Calculated properties

crystal	symmetry	system	method	remark	result
Ga2SSeTe	Cm	(010) surface plane, 5.8 Å thick	MS1	-	electron affinity 3.94 eV
cubic CaSiO3 perovskite	-	-	LAK	-	calculated largest energy gap near the Fermi level 5.063 eV; calculated energy of the lowest unoccupied state relative to the highest occupied state 5.063 eV
CoSc4	I4/m	(101) surface plane, 11.9 Å thick	DFT-LDA	doubtful: it includes the strain energy of another functional's geometry	surface energy γ 1.71 J/m²
AcCN2F	P21/m	Sb at the C position, substitution level 1/6	HSE06 hybrid DFT	-	lattice parameter a 5.613 angstrom; b 4.157 angstrom; cell parameter along the c axis 6.772 angstrom; average bond length at the dopant site (2 nearest neighbors) 1.894 angstrom; lattice volume change on a per-atom basis 3.431 %
ZrS	-	thin film exposing the (100) face, roughly 9 Å in thickness, outermost S sites occupied by O	DFT (PBEsol)	-	vacuum work function 3.22 eV
Th2Al2C3	Pnnm	-	AM05	-	DOS within ~0.4 eV of E_F 0.185 states/eV per atom
Rb3PtO4	I4/mmm	neutral Rb vacancy (4-fold site), 32-atom cell, from the pure elements	MACE-MPA-0 (machine-learned potential)	-	formation enthalpy 2.42 eV
ordered Sn0.75Si0.25O2	P3	-	r2SCAN meta-GGA	doubtful: the cell and its end members may not have kept one structure	mixing energy relative to SiO2 and SnO2 in the P6322 structure 11.28 meV atom⁻¹
Hf2ZrTaFe8	P3m1	-	PBEsol+DMFT	-	largest local d moment surviving at long times in the paramagnet 0.938 Bohr magnetons; max. instantaneous d moment 2.035 Bohr magnetons
Ga2Mg	Fd-3m	neutral Ga vacancy, Ga-rich environment, 48 atoms per supercell	HSE06 hybrid DFT	doubtful: it includes the strain energy of another functional's geometry	formation enthalpy -0.40 eV
Pt2Sr2SbAs3	Amm2	-	r2SCAN meta-GGA	-	average volume per atom 23.5 Å³ per atom
Mg2CdZnS4	I-42m	Ag substituting for Cd, 1 in 5	Hartree-Fock	-	total magnetic moment per cell 1 Bohr magnetons; highest spin moment of any atom 0.605 Bohr magnetons
M-type TaLuO4	C2/c	-	r2SCAN+rVV10	-	calculated largest energy gap near the Fermi level 4.593 eV; calculated energy of the lowest unoccupied state relative to the highest occupied state 4.593 eV
CaFeNiSi2	I-4m2	neutral Si vacancy, 45-atom cell	HSE06 hybrid DFT	-	DOS within ~0.4 eV of E_F 0.318 states/eV per atom; degree of spin polarisation around E_F 21.55 %; total magnetic moment per cell 23.11 Bohr magnetons; highest spin moment of any atom 3.149 Bohr magnetons
Zr3Al2	P42/mnm	(100) surface, 15.2 Å film	vdW-DF2	-	DOS within ~0.2 eV of E_F 1.190 states/eV per atom
Sr5Pb3F	Fmmm	In substituting for Pb (9-fold site), 1 in 12	PET-OMAD-S (machine-learned potential)	-	substitution energy E_sub 0.49 eV
GaRu4Zr3	P4/mmm	neutral Ga on the Zr site (8-fold site), periodic cell with 32 atoms	DFT (PBEsol)	-	DOS within ~0.4 eV of E_F 0.379 states/eV per atom
LaBaNO	Pmc21	neutral N self-interstitial, vs. pure elements, 32 atoms/cell	DFT (PBEsol)	-	formation enthalpy 0.11 eV
Sb3Te2	R-3m	(10-11) surface plane, 10.9 Å thick	r2SCAN meta-GGA	-	⟨d_NN⟩ 2.886 angstrom; geometric slab thickness excluding atomic radii 10.32 angstrom; shortest interatomic distance 2.837 angstrom
Al2Ga3InAs6	P1	Hg at the In position, substitution level 1/4	HSE06 hybrid DFT	-	calculated largest energy gap near the Fermi level 0.858 eV; calculated energy of the lowest unoccupied state relative to the highest occupied state 0.000 eV
ordered Hf0.5Ti0.5Ni	P21/m	-	r2SCAN meta-GGA	-	average volume per atom 14.8 Å³ per atom
Zn4SSe2Te	R3m	As at the S position, substitution level 1/4	DFT-LDA	doubtful	total magnetic moment per cell 0.378 Bohr magnetons; highest spin moment of any atom 0.057 Bohr magnetons
AlZn5Ag4	P4/mmm	(110) surface plane, 7.9 Å thick	HSE06 hybrid DFT	-	calculated energy gap 0.00 eV
Cu3MgBa2Sb4	C222	-	BEEF-vdW	-	DOS within ~0.4 eV of E_F 0.163 states/eV per atom
Na3POS3	Cmc21	neutral H in an interstitial position, periodic cell with 32 atoms	revPBE0	doubtful	calculated largest energy gap near the Fermi level 2.221 eV
In3Ca9N2	P-3m1	neutral In vacancy (site 2 of 2), periodic cell with 28 atoms	DFT-LDA	doubtful: the average over energy may be far from the value at the Fermi level itself, and can even change the other way	DOS within ~0.4 eV of E_F 0.690 states/eV per atom
Al4Ni2PtCo	P4mm	-	HSE06 hybrid DFT	-	calculated energy gap 0.00 eV
Ni5PtMn2	Pbam	neutral Mn vacancy, periodic cell with 32 atoms	r2SCAN meta-GGA	-	DOS within ~0.4 eV of E_F 0.745 states/eV per atom; degree of spin polarisation around E_F -40.41 %; total magnetic moment per cell 40.82 Bohr magnetons; highest spin moment of any atom 3.744 Bohr magnetons
BiSb3O2S4	Cm	-	DFT (PBEsol)	doubtful	average electron effective mass 0.28 mₑ
AlAgO2	I-42d	neutral Ag self-interstitial, vs. pure elements, 32 atoms/cell	AM05	doubtful: it includes the strain energy of another functional's geometry	formation enthalpy 3.03 eV
Ni3RuY4	P4/mmm	(110) surface plane, 11.8 Å thick	r2SCAN+rVV10	doubtful: it includes the strain energy of another functional's geometry	surface energy γ 1.57 J/m²
TaSn3SSe7	Pm	-	r2SCAN+rVV10	doubtful: it includes the strain energy of another functional's geometry	formation enthalpy -0.56 eV atom⁻¹